Calculated properties

## polar orthorhombic HfO2 (space group 29) with a cation-site Ce fraction of 6.25%, stress-free, one quasi-random Hf30Ce2O64 cell, single domain, axis 1 the long one and 3 along the polarization as counted from fluorite
r2SCAN+rVV10 results
remark: not checked against measurements
piezoelectric modulus d33: -2.4 pm/V
piezoelectric modulus d31: -2.4 pm/V
piezoelectric modulus d32: -1.8 pm/V
piezoelectric modulus d15: -2.2 pm/V
piezoelectric modulus d24: 6.7 pm/V
d33,f (clamped film, along c): -3.79 pm/V

## SiC (space group P63mc), Te on Si's site at the double Shockley stacking fault (6,2) on (0001), 4H polytype, Zhdanov numbers counted towards the Si face, charge 0
HSE06 on r2SCAN geometries (VASP) results
remark: not checked against measurements; the charge may not stay on the guest; a lower structure may be missing
segregation energy E_seg from a hexagonal site in the bulk to the site nearest the stacking-fault plane (negative values indicate attraction): -0.394 eV

## Si(001)-(2×1) with all other surface sites capped by H, reaction SiCl3* + H* → SiCl2* + HCl(g) (elimination from an adsorbed fragment; the group's Cl leaves with the other site's H, and its Si atom bonds to that site) at the two atoms of one dimer (Si-SiCl3 and Si-H), 2.36 nm² cell
ωB97M-V//r2SCAN+rVV10 with a CCSD(T) cluster correction results
remark: not checked against measurements
reaction energy including product desorption: 2.48 eV
surface reaction energy excluding product desorption: 2.26 eV
energy cost of desorbing the gaseous product from the surface: 0.22 eV

## InGaZnO4 (space group P2/m), interstitial Pt, with its cations ordered, in the lowest form on its migration path
HSE06 results
remark: a rival form or path lies close; not checked against measurements
lowest eigenvalue of the elastic dipole tensor in charge state +2, with the Fermi level at the VBM (positive for lattice expansion): 18.2 eV
elastic dipole tensor, middle principal component, q = +2, EF at VBM, positive if the defect expands the lattice: 24.9 eV
maximum eigenvalue of the elastic dipole tensor Pij for q = +2 and EF = E_VBM (positive = expansive): 32.5 eV